Simulation summary

Task: estimate the DFT-r2SCAN result for melt-quenched amorphous Co<sub>42</sub>Fe<sub>38</sub>B<sub>20</sub> (at.%) (remark: a learned potential made the glass; this method failed its lab check).
Answer: phononic thermal conductivity k<sub>ph</sub> at room temperature 0.93 W/m-K

Task: estimate the DFT-r2SCAN result for melt-quenched amorphous Co<sub>71</sub>Ta<sub>6</sub>B<sub>23</sub> (at.%) (remark: a learned potential made the glass; this method failed its lab check).
Answer: phononic thermal conductivity k<sub>ph</sub> at room temperature 0.80 W/m-K

Task: estimate the DFT-r2SCAN result for amorphous Co87Zr7B6 (remark: a learned potential made the glass; some cells are partly ordered; this method failed its lab check).
Answer: phononic thermal conductivity k<sub>ph</sub> at room temperature 0.92 W/m-K

Task: estimate the DFT-r2SCAN result for melt-quenched amorphous Fe<sub>68</sub>Co<sub>19</sub>Y<sub>13</sub> (at.%) (remark: a learned potential made the glass; this method failed its lab check).
Answer: phononic thermal conductivity k<sub>ph</sub> at room temperature 0.75 W/m-K

Task: estimate the DFT-r2SCAN result for melt-quenched amorphous Fe<sub>70</sub>Si<sub>13</sub>B<sub>17</sub> (at.%) (remark: a learned potential made the glass; this method failed its lab check).
Answer: phononic thermal conductivity k<sub>ph</sub> at room temperature 0.92 W/m-K

Task: estimate the DFT-r2SCAN result for melt-quenched amorphous Fe<sub>74</sub>Nb<sub>11</sub>B<sub>15</sub> (at.%) (remark: a learned potential made the glass; this method failed its lab check).
Answer: phononic thermal conductivity k<sub>ph</sub> at room temperature 0.82 W/m-K

Task: estimate the DFT-r2SCAN result for melt-quenched amorphous Fe<sub>56</sub>Nb<sub>16</sub>Si<sub>16</sub>P<sub>12</sub> (at.%) (remark: a learned potential made the glass; this method failed its lab check).
Answer: phononic thermal conductivity k<sub>ph</sub> at room temperature 0.69 W/m-K

Q: What does DFT-r2SCAN give for amorphous Co90B10 (remark: a learned potential made the glass; some cells are partly ordered; this method failed its lab check)?
A: The phononic thermal conductivity k<sub>ph</sub> at room temperature is 0.97 W/m-K.

Task: estimate the DFT-r2SCAN result for melt-quenched amorphous Co<sub>77</sub>Ta<sub>12</sub>B<sub>11</sub> (at.%) (remark: a learned potential made the glass; this method failed its lab check).
Answer: phononic thermal conductivity k<sub>ph</sub> at room temperature 0.77 W/m-K

Task: estimate the DFT-r2SCAN result for melt-quenched amorphous Fe<sub>88</sub>P<sub>12</sub> (at.%) (remark: a learned potential made the glass; some cells are partly ordered; this method failed its lab check).
Answer: phononic thermal conductivity k<sub>ph</sub> at room temperature 0.94 W/m-K

Q: What does DFT-r2SCAN give for melt-quenched amorphous Co<sub>58</sub>Nb<sub>16</sub>Si<sub>16</sub>B<sub>10</sub> (at.%) (remark: a learned potential made the glass; this method failed its lab check)?
A: The phononic thermal conductivity k<sub>ph</sub> at room temperature is 0.76 W/m-K.

Q: What does DFT-r2SCAN give for melt-quenched amorphous Co<sub>80</sub>Si<sub>9</sub>B<sub>11</sub> (at.%) (remark: a learned potential made the glass; some cells are partly ordered; this method failed its lab check)?
A: The phononic thermal conductivity k<sub>ph</sub> at room temperature is 0.95 W/m-K.